Calculated properties

crystal & symmetry & system & functional & remark & result \\
\hline
monoclinic ZrO2 & - & interstitial O complexed with the H interstitial, charge 0, spin 1/2, about C1 symmetry, nucleus: O with 1 O at 2.04 Å, 3 Zr at 2.20 to 2.22 Å and 1 H at 2.31 Å, with the most spin & r2SCAN on HSE06 geometries & this charge is never the stable one; in a test radical the isotropic part was over 25% off the all-electron value & isotropic ¹⁷O HFCC -87.3 MHz; anisotropic ¹⁷O hyperfine coupling constant b (A∥ = a + 2b) -107 MHz \\
a single Mo adatom on Cu(111) with Mg in a quarter of its top layer & - & - & r2SCAN+rVV10 & this method missed its lab check on metal adatoms; the added element's arrangement is assumed & E_ads (vs. isolated atom, negative = bound) -2.728 eV \\
single oxygen vacancy with an added NH unit near the amorphous HfO2/amorphous InGaZn4O7 heterointerface & - & z = 0.2 Å into amorphous HfO2, with z = 0 at interface 1 & TASK & one site in one model; the glass itself may hold the carrier; the passivant doesn't stay bonded at the defect; includes a wider rearrangement of the stack; the same calculation in HSE06 missed its lab check & ε(+3/0) − E_VBM, a-InGaZn4O7 0.98 eV \\
bixbyite In2O3 & Ia-3 & Sc on In's site, C2-symmetric In site, neutral, 1e20 defects/cm³ & r2SCAN + T-matrix and Boltzmann transport & this method missed its lab check & avg. phonon-defect scattering rate (ΔIFC only, f = 0.5 THz) 0.00038 ns⁻¹; avg. phonon-defect scattering rate (ΔIFC only, f = 1 THz) 0.0093 ns⁻¹; avg. phonon-defect scattering rate (ΔIFC only, f = 1.5 THz) 0.063 ns⁻¹; avg. phonon-defect scattering rate (ΔIFC only, f = 2 THz) 0.27 ns⁻¹; avg. phonon-defect scattering rate (ΔIFC only, f = 3 THz) 1.6 ns⁻¹; avg. phonon-defect scattering rate (ΔIFC only, f = 4 THz) 2.8 ns⁻¹ \\
OH-terminated α-cristobalite SiO2(101) bearing 4.9 single Si–OH groups per square nanometer & - & N atom (in C5H15N2Si; bonded to 2 C and Si; accepting an H bond from O) of the adsorbed product of the step O-H* + SiMe2(NMe2)2 → O-SiMe(NMe2)2* + CH4, adsorbed at an areal density of 0.61/nm² & HSE06 ΔSCF on r2SCAN+rVV10 geometries & its lab check passed, but had no case like this; the product may have lower forms & EB(N 1s) (adsorbate-free surface E_vac = 0, calibrated to one experimental line) 404.48 eV \\
the aqueous conversion of [Hf(OH)5(H2O)]⁻ (octahedral, singlet) to [Hf(OH)5(H2O)2]⁻ (pentagonal bipyramidal, singlet) & - & balanced by liquid water & LC-ωPBE-D3(BJ)/SMD//B3LYP-D4 with no outer waters & not checked against measurements & standard Gibbs energy change (ΔG°, 25 °C) 38.7 kJ mol⁻¹ \\
isolated N⁰–Si⁰ atom pair & - & head-on approach along the lowest potential curve found, at the stated c.m. energy & scalar-relativistic ωB97M-V & not checked against measurements & r_min at 1000 eV 0.3051 Å \\
N on O's site in amorphous In-Ga-Zn oxide (In:Ga:Zn = 2:3:1) & - & at an O site originally bonded to Ga at 1.87 Å, Ga at 2.04 Å, In at 2.26 Å, In at 2.41 Å & HSE06 (relaxed in HSE06) & a learned potential made the glass; not checked against measurements, and a related check on crystals missed; the RPA puts such levels lower in energy; one site in one model; may include the glass's own relaxation & (-/+) defect level below the bottom of the conduction band 1.27 eV \\
gas-phase dissociative electron attachment e⁻ + Mo(CO)(CNMe) → Mo(CNMe)⁻ + CO & - & CNMe: methyl isocyanide & r2SCAN-D4//ωB97X-D3(BJ) & not checked against measurements; a ground state's spin is unsure & 0 K thermochemical limit for the reaction 1.09 eV \\
SiO2 on the (110) surface of Si0.75Ge0.25 constrained in plane to the silicon lattice & - & interstitial O (charge 0; 0.3 Å into the Si0.75Ge0.25 from the interface; nearest its centre are O at 0.0 Å, Si at 1.6 Å and Si at 1.6 Å) in a stack & PBEsol on HSE06 geometries & atoms' shifts narrowly missed their lab check; one small model of the interface & initial-state Ge 2p BE with the defect minus that without it, for one atom 3.4 Å from the defect center -0.07 eV; initial-state Si 2p BE with the defect minus that without it, for one atom 3.4 Å from the defect center -0.06 eV; initial-state O 1s BE with the defect minus that without it, for one atom 3.5 Å from the defect center 0.03 eV; initial-state O 1s BE with the defect minus that without it, for one atom 3.6 Å from the defect center 0.02 eV; initial-state Si 2p BE with the defect minus that without it, for one atom 3.7 Å from the defect center 0.02 eV; initial-state O 1s BE with the defect minus that without it, for one atom 3.9 Å from the defect center 0.02 eV \\
Si0.5Ge0.5(100)-(2×1) with Cl-capped dimers (one Cl per dimer atom) and adsorbed TaCl5 & - & associative (non-dissociative) adsorption at 0.82 nm⁻² & r2SCAN+rVV10 & not checked against measurements; one random arrangement of the alloy & energy of adsorption, negative when adsorption is favorable -0.45 eV \\
gaseous CHFBr2 & - & name: dibromofluoromethane & ωB97X-D3(BJ) & - & internuclear separation R(C–H) 1.086 Å; internuclear separation R(C–F) 1.349 Å; C–Br interatomic distance (central atom to ligand) 1.919 Å; Br–C–Br angle 112 °; bromine–carbon–fluorine angle 110 °; bromine–carbon–hydrogen angle 108 ° \\
aluminum nitride (AlN) & - & Al monovacancy complexed with S replacing N, charge -2, atom: Al with 3 N at 1.87 to 1.88 Å and 1 S at 2.20 Å, 2.2 Å from the defect & r2SCAN ΔSCF & such values missed their lab check, which had only other elements & Al 2p binding energy shift with respect to the pristine bulk -0.73 eV; initial-state Al 2p binding-energy shift with respect to the pristine crystal -0.58 eV; final-state relaxation contribution to the Al 2p BE shift from the perfect-lattice value -0.15 eV \\
MnP-type NiSi & Pnma & B on Si's site & PBEsol & not checked against measurements & change in defect formation energy at -1.5% volumetric strain under hydrostatic deformation -107 meV; change in defect formation energy at +1.5% volumetric strain under hydrostatic deformation 102 meV; ΔEf at -2% biaxial strain in the (001) plane -298 meV; ΔEf at +2% biaxial strain in the (001) plane 219 meV; formation energy change ΔE_form (uniaxial stress ∥ [100], -1% strain) 0 meV; formation energy change ΔE_form (uniaxial stress ∥ [100], +1% strain) 0 meV \\
the aqueous reaction NH2OH + Si(OH)3(SiH3) → Si(OH)3(ONH2) + SiH4 & - & undissociated molecules at 1 mol/L in pure water, no explicit solvent & ωB97M-V/C-PCM//B3LYP-D4 & checked against only a few measurements & Gibbs free energy change for the reaction at 25 °C -116.8 kJ mol⁻¹ \\
amorphous In-Ga-Zn-O (In:Ga:Zn = 2:1:2) & - & O atom (bonded to 3 In and 1 Zn; 3.91 Å from the defect) at interstitial H (charge +1; as a hydroxyl; nearest metals In at 2.5 Å, Ga at 2.7 Å, In at 2.7 Å, In at 2.9 Å and Ga at 2.9 Å) & LAK on r2SCAN geometries & such values missed their lab check; a learned potential made the glass & ¹⁷O C_Q 3.47 MHz \\
amorphous In-Ga-Zn-O (In:Ga:Zn = 1:1:2) & - & Zn atom (neighbours O at 1.94, 1.97, 1.99 and 2.08 Å; nearest metal Ga at 2.77 Å; 3.69 Å from the defect) at an O vacancy (charge +1; the missing O was bonded to 2 In and 1 Ga; nearest metals Ga at 1.8 Å, In at 2.2 Å, In at 2.2 Å, Ga at 3.3 Å and Ga at 3.5 Å) & HSE06 on r2SCAN geometries & a learned potential made the glass; it may ionize in a larger cell; this form is never the stable one in HSE06 & spin-up minus spin-down s-electron count in the atomic PAW sphere 0.005 electrons; p-orbital spin population in the atom's PAW sphere 0.001 electrons; d-projected spin population within the atomic PAW sphere 0.001 electrons \\
(110)-cut slab of B1-GaN (Fm-3m) with 16 cationic layers and vacuum on both sides & - & without adsorbed species & r2SCAN+rVV10 & not checked against measurements & γ_surf (mean of both faces) 1.18 J/m^2; E_rel (ref. bulk WZ, P63mc) 983.9 meV per cation; energy of the crystal that it was cut from relative to the bulk wurtzite (P63mc) phase 867.8 meV per cation; magnitude of the vacuum-level offset between the two faces 0.00 eV \\
Ge & Fd-3m & Ga on Ge's site at the 30° Shockley partial, Burgers vector 1/6⟨112⟩, line along ⟨110⟩, glide plane (111), core structure: glide set, with its core atoms paired along the line, one defect per 16.1 Å of line & r2SCAN & this method missed its lab check in Si & defect–dislocation binding energy at EF = EV + 0.09 eV, positive for attraction 0.16 eV; defect–dislocation binding energy at EF = EV + 0.23 eV, positive for attraction 0.16 eV \\
Heusler Pd2ZrAl & Fm-3m, no. 225 & - & r2SCAN+SOC & not checked against measurements; the phonons aren't converged; the lattice has imaginary phonons at 295 K in one or more functionals & ρ₀λ product (constant mean free path approximation) 11.3 ×10⁻¹⁶ Ω m² \\
the gas-phase reaction WCl5(NHtBu) → WCl5 + NHtBu & - & - & a collision-limit estimate on ωB97M-V//PBE0-D3(BJ) & not checked against measurements; unsure, as CCSD(T) disagrees; spin-orbit coupling is treated only roughly & log10 of an upper bound on the high-pressure rate constant in s⁻¹ at 200 °C -0.9; log10 of an upper bound on the high-pressure rate constant in s⁻¹ at 300 °C 2.7; log10 of an upper bound on the high-pressure rate constant in s⁻¹ at 400 °C 5.2 \\
N on O's site in amorphous InGaZnO4 of low density (5.24 g/cm³) & - & at an O site originally bonded to Zn at 2.02 Å, Zn at 2.04 Å, In at 2.22 Å, In at 2.23 Å & DD-PBE0 & a learned potential made the glass; not checked against measurements, and a related check on crystals missed; a single hole may be bound too weakly; one site in one model & (-/0) defect level below the bottom of the conduction band 1.78 eV; acceptor ionization energy (-/0) 2.12 eV \\
trilayer of hcp Ru(0001), an N-terminated B1 TiN(111) film 7 atomic planes thick, and hcp Ru(0001), listed bottom to top & - & bottom-to-top order, 9:7:9 commensurate interface supercell (surface cells per layer), max. strain 1.6%, layer-to-layer twist of close-packed rows 19°, then 19° & r2SCAN & an idealized interface & interlayer spacing between the lower Ru and the TiN 1.77 Å; min. Ru-N interatomic distance, Ru/TiN (bottom interface) 2.00 Å; min. Ru-Ti interatomic distance, Ru/TiN (bottom interface) 2.83 Å \\
Si(100)(2×1) with two H atoms per dimer (one on each Si) & - & etch step (*Si)2(*SiH)SiH + HCl(g) → (*Si)2SiHCl + *SiH2 (HCl breaking the Si-Si dimer bond; biaxially strained by -2%), cell area 1.14 nm² & transition-state theory on HSE06-D3(BJ)//r2SCAN+rVV10 with a CCSD(T) cluster correction & r2SCAN+rVV10 missed its lab check on barriers & log₁₀ of the barrier-crossing rate (s⁻¹ per free site) from the gas phase at 25 °C and 1 Torr -21.7; log₁₀ of the barrier-crossing rate (s⁻¹ per free site) from the gas phase at 250 °C and 1 Torr -11.0; log₁₀ of the barrier-crossing rate (s⁻¹ per free site) from the gas phase at 600 °C and 1 Torr -5.2; log10 of the forward rate constant (s⁻¹) at 25 °C, starting from the adsorbed reactant -15.1 \\
polar Pca21 HfO2 containing 6.25 Al atoms per 100 cation sites and 1.56 compensating vacancies per 100 O sites (dopants successively filling adjacent cation sheets normal to [001]) & - & no applied stress, Hf30Al2O63 model cell, single-domain crystal, axis convention: 1 the longest axis, 3 parallel to P on the fluorite-referenced branch & LDA & not checked against measurements & piezoelectric charge coefficient (d33) -2.1 pm/V; piezoelectric charge coefficient (d31) -2.5 pm/V; piezoelectric charge coefficient (d32) -1.6 pm/V; piezoelectric charge coefficient (d15) -2.0 pm/V; piezoelectric charge coefficient (d24) 8.4 pm/V; thin-film piezoelectric coefficient d33,f along c, substrate-clamped -3.37 pm/V \\
Zn-doped Mo(100) (one substitutional Zn in the topmost layer) & - & - & r2SCAN+rVV10 on rescaled rev-vdW-DF2 geometries & the same calculation in rev-vdW-DF2 missed its lab check on pure metals & substitution energy of Zn for Mo relative to bulk Zn and bulk Mo -1.07 eV; E_seg (vs. equivalent site 4.6 Å deep, negative when this site is preferred) -1.95 eV \\
3C-SiC & - & Ag replacing C, net charge +3 per defect, number density 1 x 10^20/cm^3, scattering by free charge carriers excluded & PBEsol (partly with r2SCAN force constants) + T-matrix and Boltzmann transport & the same calculation in r2SCAN missed its lab check on dopants that give free carriers; the defect's scattering is probably a little low; from a small supercell, whose images affect the defect strongly & LTC at 300 K with the defect modelled solely by changes in interatomic force constants 225 W/m·K \\
reaction Si2H6* → SiH3SiH2* + H* on Ru/Si-terminated CsCl-type RuSi(110) & - & - & r2SCAN+rVV10//rev-vdW-DF2 & not checked against measurements; an adsorbate has partly split; a bond is so stretched that an adsorbate may be little more than its pieces & reaction energy for separately adsorbed reactants and products 0.19 eV \\
single Li atom inserted into an amorphous SiCN:H network with 39 at.% H & - & 0 charge state, average over supercells & r2SCAN+rVV10 on r2SCAN geometries & not checked against measurements; the glass is a bond-switching model; charge or spin leaves the guest in some cells & Em for migration 10 Å away from the lowest-energy site 1.23 eV \\
gaseous MoF3 & - & - & PBE0-D3(BJ) & - & molecular dipole 0.00 D; orbital energy of the HOMO, ε_HOMO -7.34 eV; calculated frontier orbital energy gap 4.68 eV; zero-point energy 15.2 kJ mol⁻¹; S⦵ at 298 K 312 J/(mol K) \\
2H-MoSe2 & - & Ru replacing Mo & r2SCAN+rVV10 & the spin is unsure & number of unpaired electrons per defect of charge +2 0.0; number of unpaired electrons per defect of charge +1 1; number of unpaired electrons per defect of charge 0 0.0; number of unpaired electrons per defect of charge -1 1; Ru local moment for q = +1 (PAW sphere) 0.30 Bohr magnetons; Ru local moment for q = -1 (PAW sphere) 0.28 Bohr magnetons \\
gas-phase ligand-exchange reaction TaBr5 + AlI3 → TaBr4I + AlBrI2 & - & - & collision-limit rate theory on PBE0-D3(BJ)//ωB97X-D3(BJ) & not checked against measurements; no saddle was found, and the real rate may be far lower & upper bound on log10 k_HPL at 100 °C (k in cm³/molecule/s) -9.9; upper bound on log10 k_HPL at 200 °C (k in cm³/molecule/s) -9.9; upper bound on log10 k_HPL at 300 °C (k in cm³/molecule/s) -9.8; upper bound on log10 k_HPL at 400 °C (k in cm³/molecule/s) -9.8 \\